DFT results

Formula	Symmetry	System	Functional	Remark	Result	expt.
Se-substitutional Bi in freestanding ML 2H-MoSe2	-	-	r²SCAN+rVV10 + SOC	such values missed their lab check	(+1/0) CTL above the VBM -0.21 eV; (+1/0) CTL below the CBM 1.67 eV; absolute (+1/0) transition level (vacuum level = 0) -5.69 eV; (0/−1) CTL above the VBM 0.66 eV; (0/−1) CTL below the CBM 0.80 eV; absolute (0/-1) transition level (vacuum level = 0) -4.82 eV	-
Se-site H in free-standing 1T-PtSe2 single layer	-	-	HSE	such values missed their lab check	(+1/0) CTL above the VBM 0.57 eV; (+1/0) CTL below the CBM 1.41 eV; absolute (+1/0) transition level (vacuum level = 0) -5.57 eV; (0/−1) CTL above the VBM 1.28 eV; (0/−1) CTL below the CBM 0.70 eV; absolute (0/-1) transition level (vacuum level = 0) -4.85 eV	-
nitrogen-on-oxygen substitutional defect in amorphous indium-gallium-zinc oxide (In:Ga:Zn molar ratio of 2:1:3)	-	oxygen position formerly bound to one zinc atom at 2.16 Å and three indium atoms at 2.05, 2.28 and 2.29 Å	r²SCAN	a learned potential made the glass; not checked against measurements, and a related check on crystals missed; one site in one model	(+1/−1) CTL above the VBM 0.70 eV	-
interstitial Cu in amorphous SiO2	-	mean of per-cell minimum-energy sites	PBEsol on r²SCAN geometries	not checked against measurements; a learned potential made the glass; inside a band	(+2/+1) CTL above the VBM -0.13 eV	-
chromium ad-atom on a single freestanding sheet of 2H-phase WS2	-	-	r²SCAN+rVV10	such values missed their lab check	(+1/0) CTL above the VBM 1.18 eV; (+1/0) CTL below the CBM 0.79 eV; absolute (+1/0) transition level (vacuum level = 0) -4.77 eV	-
InAl7N8	Cm	W on In's site, an ordered alloy	HSE	spin-orbit coupling matters here, and is left out; less sure for a partly filled d or f shell; the host's gap may be too narrow	(0/−1) CTL above the VBM 4.42 eV; (0/−1) CTL below the CBM 0.13 eV	-
zinc-blende BN	-	B monovacancy (V_B), lowest-energy structure taken separately for each charge	DD-r²SCAN	not checked against measurements	(−1/−2) CTL above the VBM 3.26 eV; pressure coefficient of the (-1/-2) charge transition level with respect to the valence band edge 5 meV/GPa; pressure coefficient of EC − ε(-1/-2) -2 meV/GPa	-
freestanding SnO monolayer with one Sn vacancy	-	-	r²SCAN+rVV10	such values missed their lab check	(+1/0) CTL above the VBM 0.04 eV; (+1/0) CTL below the CBM 3.37 eV; absolute (+1/0) transition level (vacuum level = 0) -5.81 eV; (0/−1) CTL above the VBM 0.95 eV; (0/−1) CTL below the CBM 2.47 eV; absolute (0/-1) transition level (vacuum level = 0) -4.91 eV	-
monoclinic HfO2	#14	complex formed by N at the O position and an interstitial H atom (N_O–H_i), at the O site with 3 Hf neighbors (average distance 2.08 Å), spin moment 1 μB in the +3 charge state and 0 μB in the +2 charge state, with the +2 charge state in a metastable structure	HSE	one charge is never the lowest (negative U); it has rearranged away from the named sites; the pair isn't bound at some charges	(+3/+2) CTL above the VBM 1.94 eV; (+3/+2) CTL below the CBM 3.78 eV	-
C	#227	Al at a substitutional site (Al_C), lowest-energy structure taken separately for each charge	r²SCAN	one charge would lose its carrier to a band	(+1/0) CTL above the VBM -0.22 eV; pressure coefficient of the (+1/0) charge transition level with respect to the valence band edge 0 meV/GPa; pressure coefficient of EC − ε(+1/0) 5 meV/GPa	-
A-La2O3	-	Zn at the La position (Zn_La), net magnetization 1 μB (q = 0), 0 μB (q = -1)	HSE	the same atoms are lower as another defect; the host itself traps this carrier about as well	(0/−1) CTL above the VBM 0.76 eV; (0/−1) CTL below the CBM 4.48 eV	-
adatom of W on the S face of free-standing Janus 2H-WSSe monolayer	-	-	dielectric-dependent range-separated hybrid r²SCAN	the same atoms are lower as another defect; such values missed their lab check	(+2/+1) CTL above the VBM -0.15 eV; (+2/+1) CTL below the CBM 2.92 eV; absolute (+2/+1) transition level (vacuum level = 0) -6.27 eV; (+1/0) CTL above the VBM 0.91 eV; (+1/0) CTL below the CBM 1.86 eV; absolute (+1/0) transition level (vacuum level = 0) -5.21 eV	-
Ge	-	interstitial C atom (C_i), net magnetization 1 μB (q = +1), 0 μB (q = 0)	HISS	the spin is unsure; this method missed its lab check	(+1/0) CTL above the VBM 0.52 eV; (+1/0) CTL below the CBM 0.54 eV	-
β-Ga2O3	#12	Re at the Ga position (Re_Ga), 4i Wyckoff site, 6 O neighbours, mean distance 2.00 Å	HSE	spin-orbit coupling matters here, and is left out; less sure for a partly filled d or f shell; the host's gap may be too narrow	(+3/+2) CTL above the VBM 1.06 eV; (+3/+2) CTL below the CBM 3.17 eV; (+2/+1) CTL above the VBM 1.78 eV; (+2/+1) CTL below the CBM 2.45 eV	-
S-site Se in free-standing 1T-PtS2 single layer	-	-	dielectric-dependent range-separated hybrid r²SCAN	a charge is only barely stable; such values missed their lab check	(+1/0) CTL above the VBM 0.03 eV; (+1/0) CTL below the CBM 3.13 eV; absolute (+1/0) transition level (vacuum level = 0) -7.24 eV	-
ferroelectric TaLiO3	#161	Zr at the Li position (Zr_Li)	DD-RSH-CAM	less sure for a partly filled d or f shell	(+3/+1) CTL above the VBM 5.76 eV; (+3/+1) CTL below the CBM 0.87 eV	-
alpha-quartz SiO2	P3221	interstitial Ag	HSE	a lower state may be missing; less sure for a partly filled d or f shell; the host's gap may be too narrow; this method missed its lab check	(+1/−1) CTL above the VBM 6.07 eV; (+1/−1) CTL below the CBM 1.75 eV	-
monoclinic ZrO2	P21/c	Te on O's site, in its lowest form at each charge	DD-r²SCAN	not checked against measurements	(+2/0) CTL above the VBM 3.27 eV; pressure coefficient of the (+2/0) charge transition level with respect to the valence band edge -26 meV/GPa; pressure coefficient of EC − ε(+2/0) 28 meV/GPa	-
W_Mo-V_Te defect pair in a free-standing 2H-MoTe2 monolayer	-	-	rev-vdW-DF2	such values missed their lab check	(+1/0) CTL above the VBM -0.84 eV; (+1/0) CTL below the CBM 1.95 eV; absolute (+1/0) transition level (vacuum level = 0) -5.92 eV; (0/−1) CTL above the VBM 1.06 eV; (0/−1) CTL below the CBM 0.05 eV; absolute (0/-1) transition level (vacuum level = 0) -4.02 eV	-
GeAsSe	#52	B at the Se position (B_Se)	HSE	-	(+1/0) CTL above the VBM 0.39 eV; (+1/0) CTL below the CBM 1.91 eV; (0/−1) CTL above the VBM 1.30 eV; (0/−1) CTL below the CBM 1.01 eV	-
wurtzite BeO	#186	Si at the Be position (Si_Be)	r²SCAN with HSE06 band edges	the host's gap may be too narrow	(0/−2) CTL above the VBM 7.92 eV; (0/−2) CTL below the CBM 1.65 eV	-
hexagonal CdSe	-	interstitial Mo atom (Mo_i)	DD-RSH-CAM	a lower state may be missing; spin-orbit coupling matters here, and is left out; less sure for a partly filled d or f shell; this method missed its lab check	(+3/+2) CTL above the VBM 0.99 eV; (+3/+2) CTL below the CBM 1.11 eV; (+2/+1) CTL above the VBM 1.68 eV; (+2/+1) CTL below the CBM 0.43 eV	-
zircon (ZrSiO4)	-	As at the Zr position (As_Zr)	DD-RSH-CAM	this method missed its lab check	(+1/−1) CTL above the VBM 2.81 eV; (+1/−1) CTL below the CBM 5.17 eV	-
Au on Mo's site in free-standing monolayer 2H-MoS2	-	-	HSE	such values missed their lab check	(+2/+1) CTL above the VBM -0.46 eV; (+2/+1) CTL below the CBM 2.68 eV; absolute (+2/+1) transition level (vacuum level = 0) -6.83 eV; (+1/0) CTL above the VBM 0.62 eV; (+1/0) CTL below the CBM 1.60 eV; absolute (+1/0) transition level (vacuum level = 0) -5.75 eV	-
Se-substitutional F in freestanding ML 2H-WSe2	-	-	r²SCAN+rVV10 + SOC	such values missed their lab check	(+1/0) CTL above the VBM 0.53 eV; (+1/0) CTL below the CBM 0.89 eV; absolute (+1/0) transition level (vacuum level = 0) -4.56 eV; (0/−1) CTL above the VBM 1.46 eV; (0/−1) CTL below the CBM -0.05 eV; absolute (0/-1) transition level (vacuum level = 0) -3.63 eV	-
InP	-	Li at the In position (Li_In), net magnetization 0 μB (q = 0), 1 μB (q = -1)	HSE	-	(0/−1) CTL above the VBM 0.06 eV; (0/−1) CTL below the CBM 1.28 eV	-
4H-SiC	#186	complex formed by F at the C position and N at the C position (F_C–N_C), lowest-energy structure taken separately for each charge	HSE	the pair may not be bound; not checked against measurements	(+2/0) CTL above the VBM 2.24 eV; pressure coefficient of the (+2/0) charge transition level with respect to the valence band edge 12 meV/GPa; pressure coefficient of EC − ε(+2/0) -9 meV/GPa	-
nitrogen-on-oxygen substitutional defect in amorphous indium-gallium-zinc oxide (In:Ga:Zn molar ratio of 1:1:2)	-	site: O, original first shell: 3 Zn at 1.96/1.97/2.12 Å + 1 In at 2.17 Å	HSE	a learned potential made the glass; not checked against measurements, and a related check on crystals missed; one site in one model	(+1/−1) CTL above the VBM 1.18 eV	-
an adatom of Ni on free-standing monolayer InSe	-	-	dielectric-dependent range-separated hybrid r²SCAN	the same atoms are lower as another defect; such values missed their lab check	(+1/0) CTL above the VBM 2.13 eV; (+1/0) CTL below the CBM 1.05 eV; absolute (+1/0) transition level (vacuum level = 0) -4.82 eV; (0/−1) CTL above the VBM 2.50 eV; (0/−1) CTL below the CBM 0.68 eV; absolute (0/-1) transition level (vacuum level = 0) -4.45 eV	-
diamond cubic Si	Fd-3m	Se on Si's site, in its lowest form at each charge	DD-r²SCAN	-	(+2/+1) CTL above the VBM 0.43 eV; pressure coefficient of the (+2/+1) charge transition level with respect to the valence band edge -1 meV/GPa; pressure coefficient of EC − ε(+2/+1) -16 meV/GPa	Si (Fd-3m): defect level below the conduction band 593.3 meV (for Se, double donor, +/2+, isolated, ground state 1s(A1))
Sb adatom on freestanding monolayer 1T-HfS2	-	-	rev-vdW-DF2	depends on the cell's size; such values missed their lab check	(0/−1) CTL above the VBM 1.34 eV; (0/−1) CTL below the CBM -0.12 eV; absolute (0/-1) transition level (vacuum level = 0) -5.18 eV	-
Ta3N5	#63	W at the Ta position (W_Ta), 8f position, CN = 6 (N), average neighbour distance 2.09 Å	G0W0@r²SCAN + r²SCAN relaxation energies	spin-orbit coupling matters here, and is left out; less sure for a partly filled d or f shell; not converged with the cell's size; not checked against measurements	(+1/0) CTL above the VBM 2.04 eV	-